Computed values

The (110) surface of Cu2MgSiSe2S2 in C2 was studied in r2SCAN, where its E_surf equals 0.48 J/m2.

Within r2SCAN+rVV10, Ba5Nb2O9(O2) in C2/c is found to have a bulk elastic modulus of 88 GPa.

Within r2SCAN+U, RbCuO2 in Cmcm is found to have an a-axis lattice thermal conductivity κ_lat at 300 K (r2SCAN+U, phonon BTE) of 1.60 W/(m·K), a lattice thermal conductivity along the b axis at 300 K (BTE, r2SCAN+U) of 2.24 W/(m·K), a r²SCAN+U Boltzmann transport lattice thermal conductivity κ_lat along [001] at 300 K of 12.49 W/(m·K), a lattice thermal conductivity along the most conductive direction at 300 K (BTE, r2SCAN+U) of 12.49 W/(m·K), a mean free path at which the normalized cumulative κph reaches 0.5 at 300 K in r²SCAN+U BTE calculations of 9.0 nm and an average lattice thermal conductivity of the isotopically pure crystal at 300 K (BTE, r2SCAN+U) of 5.53 W/(m·K).

Within r2SCAN+U, SrCu(PO4)F in P212121 is found to have a mean free path at which the normalized cumulative κph reaches 0.5 at 300 K in r²SCAN+U BTE calculations of 6.7 nm and a four-phonon scattering fraction for heat-carrying modes at 300 K from the Boltzmann transport equation with r2SCAN+U of 15.3 %.

Within r2SCAN, Ag2HgSiS4 in Pna21 is found to have a shear modulus of 15 GPa and a Young's modulus E of 43 GPa.

Within HSE06, Zn3BeTe4 in P-43m is found to have a computed smallest direct gap of 2.79 eV.

CuAu-type In0.5Ga0.5As (temperature: 300, mass of: In, mass: 69.7) was studied in Boltzmann equation in r2SCAN, with In's mass set to 69.7, where its average lattice thermal conductivity at 300 K (BTE, r2SCAN) with the atomic mass of one element changed equals 26.35 W/(m·K), its r2SCAN Boltzmann-transport lattice thermal conductivity κl along the best-conducting direction at 300 K after mass substitution on one element equals 27.24 W/(m·K), its lattice thermal conductivity along the least conductive direction at 300 K (BTE, r2SCAN, one element's atomic mass modified) equals 24.58 W/(m·K), its κL,max/κL,min at 300 K (r²SCAN, BTE, mass of one element modified) equals 1.11, its κ_lat (avg., isotopically pure, 300 K, r2SCAN-BTE, mass of one element modified) equals 26.57 W/(m·K) and its r²SCAN BTE mode-averaged phonon linewidth normalized by frequency at 300 K with mass substitution on one element equals 0.66 %.

ordered GaSb0.75As0.25 in P-43m was studied in r2SCAN's bands fitted to HSE06's (with spin-orbit coupling), where its Eg of the adopted band structure in HSE06 with spin-orbit interaction equals 0.27 eV.

The (311) surface of C15 CaPt2 in Fd-3m was studied in r2SCAN, where its work function φ equals 3.72 eV.

RbCaBrCl2 in P4mm was studied in r2SCAN+rVV10, where its bulk elastic modulus equals 24 GPa.

Within r2SCAN with the gap of HSE06, with independent particles, BaY2Te4 in Pnma is found to have a largest principal refractive index in the long-wavelength limit of 2.73 and an effective single-oscillator energy of 4.3 eV.

Within r2SCAN+rVV10, Al2Ge4O11 in P-1 is found to have a ΔHf of -2.22 eV atom⁻¹.

LaGeBi in Cmcm (pair: Bi Ge) was studied in PET-MAD scaled to r2SCAN+rVV10, in a cluster expansion on structures that the potential relaxed and DFT didn't, where its critical temperature for disordering from a machine-learned interatomic potential's cluster expansion, scaled to density functional theory equals 2280 K, its degree of antisite disorder at T = 1000 K from an ML-potential cluster expansion rescaled to DFT equals 4.8 % and its energy of ordering from an MLFF-trained cluster expansion scaled to density functional theory equals 92 meV/atom.

Within r2SCAN, SrCu in P63/mmc is found to have a r2SCAN square-wire resistivity ρ (w = 8 nm, T = 300 K, any SOC correction included) of 26.0 μΩ-cm, a τ_Drude (300 K, r2SCAN, SOC-corrected where applicable) of 26.4 fs, a phonon-limited resistivity at 77 K from the Ziman formula (r2SCAN, including any spin-orbit correction) of 2.35 μΩ-cm, a plasma frequency ωp (r²SCAN, with any spin-orbit correction) of 3.95 eV, a (1/ρ)(dρ/dT) of the phonon-limited resistivity at 300 K in r2SCAN with any SOC correction of 0.347 % per K and a ρ_max/ρ_min over crystal directions of 1.05.

Ti2C in Fd-3m was studied in isotropic Eliashberg theory in r2SCAN, where its isotropic Eliashberg Tc (r2SCAN) equals 0.0 K.

Within r2SCAN, LaNi2Ge2 in C2/c is found to have a ρ of 7.51 g/cm³, an energy relative to the most stable decomposition products of 26 meV/atom, an atomisation energy per atom of 4.87 eV atom⁻¹ and a D(EF) of 0.70 per eV per atom.